Simulation summary

formula  symmetry  system  method  remark  ⁹¹Zr isotropic hyperfine coupling constant [MHz]
baddeleyite (ZrO2)  -  In_Zr, charge 0, spin 1/2, about C1 symmetry, nucleus: Zr with 7 O at 2.06 to 2.28 Å, 2.13 Å from the atom with the most spin  HSE06  a lower, rearranged state exists; the isotropic part is numerically unsure by about 3 MHz; the isotropic part lacks core polarization  10.0
ordered Hf0.5Zr0.5O2  Pc, monoclinic  nearest-neighbor F_O–Ti_Hf pair, polar orthorhombic phase, Hf and Zr in alternate (001) planes, charge +2, spin 1/2, on the O site with 1 Hf and 2 Zr at a mean 2.11 Å, about C1 symmetry, nucleus: Zr with 7 O at 2.02 to 2.36 Å, 2.36 Å from the atom with the most spin  r2SCAN on HSE06 geometries  hardly checked against measurements for such a metal; the isotropic part is numerically unsure by about 3 MHz; the isotropic part lacks core polarization; in a test radical the isotropic part was over 25% off the all-electron value  3.16